Formula & Symmetry & Case & Theory & Result \\
\hline
Mn₂Na₃SbO₆ & No. 12 & - & r2SCAN+U & averaged Na self-IFC 67 N/m; averaged Mn self-IFC 139 N/m; averaged Sb self-IFC 559 N/m; averaged O self-IFC 172 N/m \\
IrSnSr₂O₆ & No. 14 & - & r2SCAN meta-GGA & vibrational Helmholtz energy A_vib at 50 K 57 meV/atom; vibrational Helmholtz energy A_vib at 100 K 55 meV/atom; vibrational Helmholtz energy A_vib at 200 K 44 meV/atom; vibrational Helmholtz energy A_vib at 298 K 24 meV/atom; vibrational Helmholtz energy A_vib at 600 K -73 meV/atom; vibrational Helmholtz energy A_vib at 1000 K -259 meV/atom \\
Sr₂CuO₂Cl₂ (strontium copper oxychloride) & No. 139 & - & r2SCAN meta-GGA & root-mean-square displacement of chlorine along the c axis at 298 K 0.106 Å; rms thermal displacement of Cl atoms normal to the c axis at 298 K 0.103 Å \\
ordered Mg₀.₅Zn₀.₅S & No. 26 & absolute temperature 600 K & r2SCAN meta-GGA & third- to second-order force ratio F_3/F_2 in percent at classical thermal displacements 30; percent of heat-carrying phonon scattering due to four-phonon processes 18; coherences' conductivity κ_C as a percentage of total lattice thermal conductivity 3 \\
MoScLaO₆ & No. 149 & free carriers (electrons) & r2SCAN+SOC & thermopower at 600 K for a doping level of 1e+18 cm⁻³ -768 μV K⁻¹; thermopower at 600 K for a doping level of 1e+19 cm⁻³ -569 μV K⁻¹; thermopower at 600 K for a doping level of 1e+20 cm⁻³ -373 μV K⁻¹; thermopower at 600 K for a doping level of 1e+21 cm⁻³ -189 μV K⁻¹ \\
ScAsO3 & R3m & - & r2SCAN meta-GGA & frequency of the strongest IR mode 566 cm-1; intensity of the strongest IR band 2344 km/mol; total integrated IR intensity 4440 km/mol; highest LO frequency of the IR-active modes 765 cm-1 \\
NiVP₂O₈ & No. 11 & absolute temperature 600 K & r2SCAN+U & Λ_median of heat-carrying phonons 24 nm; median group velocity of heat-carrying phonons 3.6 km/s; median lifetime of heat-carrying phonons 6.4 ps \\
Co₄Fe₃ & No. 166 & Co 2p core level, reference: CoTe2, in space group 164 & r2SCAN meta-GGA & BE relative to E_F 778.85 eV; BE shift 0.79 eV; initial-state contribution to the core-level shift 1.04 eV; BE shift due to core-hole screening -0.26 eV \\